First-principles data

α-Al2O3 [#167], fluorine at the oxygen position complexed with zinc at the aluminum position (F_O–Zn_Al), q = -2
functional: DFT-r2SCAN
3-atom average of the O net atomic charge (Bader) at 2.9 Å from the defect center: -1.69 e
Bader charge on a single O atom at 3.0 Å from the defect centre, the lower of 2 distinct values there: -1.71 e
Bader charge of one O atom 3.0 Å from the defect center (higher value of the 2 types at that distance): -1.61 e
Bader charge on a single Al atom at 3.1 Å from the defect centre: 2.53 e
Bader charge on a single O atom at 3.1 Å from the defect centre: -1.68 e
Bader charge on a single Al atom at 3.4 Å from the defect centre: 2.53 e

clean wurtzite ZnO(10-10), O atom (in C5HF6O2; bonded to C, and to Zn of the surface; one of 2 alike) of reacted hexafluoroacetylacetone (enol) (split into C5HF6O2 (on Zn) and H (on O)), adsorbate coverage of 0.75 per nm²
functional: r2SCAN on r2SCAN+rVV10 geometries
remark: other products may be lower
ground-state q_Bader(O): -1.19 e
final-state Bader charge of O, including the core-hole charge: -0.72 e
adsorbate Bader electron gain in the core-hole state (overstates charge transfer): 0.22
peak-to-peak variation of the initial-state oxygen 1s shift among like atoms: 0.05 eV

baddeleyite (ZrO2), calcium at the zirconium position complexed with an oxygen vacancy defect (Ca_Zr–Vac_O), defect charge 0, O site with CN = 3, host d(O–Zr) = 2.05–2.16 Å
functional: DFT-r2SCAN
Bader charge on a single O atom at 2.2 Å from the defect centre: -1.30 e
Bader charge on a single O atom at 2.3 Å from the defect centre: -1.30 e
2-atom average of the O net atomic charge (Bader) at 2.5 Å from the defect center: -1.35 e
Bader charge on a single Zr atom at 2.8 Å from the defect centre: 2.60 e
Bader charge on a single O atom at 2.8 Å from the defect centre: -1.33 e
2-atom average of the O net atomic charge (Bader) at 3.1 Å from the defect center: -1.32 e

aminated monoclinic HfO2(001) slab with 3.8 NH2 and 3.8 OH per nm², both in bridge sites, O atom (bonded to 2 H, and to Hf of the surface; donating an H bond to O) of intact adsorbed H2O, adsorbate coverage of 0.95 per nm²
functional: r2SCAN on r2SCAN+rVV10 geometries
remark: the surface is metastable, as it has a lower form; at best metastable, as a reacted form is lower
ground-state q_Bader(O): -1.34 e
final-state Bader charge of O, including the core-hole charge: -0.85 e
adsorbate Bader electron gain in the core-hole state (overstates charge transfer): 0.19

hexagonal La2O3 [#164], silicon at the lanthanum position complexed with an oxygen interstitial (Si_La–O_i), charge -1, on the O site with 4 La at 2.37 to 2.45 Å, atom: O with 1 Si at 1.63 Å and 3 La at 2.49 to 2.62 Å, part of the defect
functional: DFT-r2SCAN
O Bader charge q (ground state): -1.53 e

α-cristobalite SiO2 (101) with silanol number αOH = 4.9 nm⁻² (single silanols), O atom (in C4H10AlO3; bonded to O and Al; accepting an H bond from O) of the adsorbed product of the step O-AlEt2* + O3 → O-AlEt(OOOEt)* (earlier: AlEt3 monomer binds at O-H and loses Et as C2H6), adsorbate coverage of 0.61 per nm²
functional: r2SCAN on r2SCAN+rVV10 geometries
remark: the product may have lower forms
ground-state q_Bader(O): -0.80 e
final-state Bader charge of O, including the core-hole charge: -0.46 e
adsorbate Bader electron gain in the core-hole state (overstates charge transfer): 0.13

HfZrO4 [#7], carbon at the oxygen position complexed with yttrium at the zirconium position (C_O–Y_Zr), polar orthorhombic, layer-by-layer Hf/Zr ordering on (001), defect charge -1, O site (nearest neighbors: 2 Hf at 2.13–2.25 Å, 2 Zr at 2.13–2.26 Å)
functional: DFT-r2SCAN
Bader charge on a single O atom at 2.3 Å from the defect centre: -1.34 e
Bader charge on a single O atom at 2.4 Å from the defect centre: -1.34 e
Bader charge on a single Hf atom at 2.6 Å from the defect centre: 2.49 e
Bader charge on a single Zr atom at 2.6 Å from the defect centre: 2.50 e
Bader charge on a single O atom at 2.6 Å from the defect centre: -1.33 e
Bader charge on a single O atom at 2.7 Å from the defect centre: -1.19 e

hydroxylated anatase TiO2(001), with 4.7 terminal OH per nm², surface O atom (bonded to H and 2 Ti; 1.3 Å below the adsorbate-free surface's top heavy atom) beside intact adsorbed Si(nPr)Cl3, coverage 0.78 per nm²
functional: r2SCAN on r2SCAN+rVV10 geometries
remark: the real surface's full reconstruction is left out
ground-state q_Bader(O): -1.26 e
final-state Bader charge of O, including the core-hole charge: -0.84 e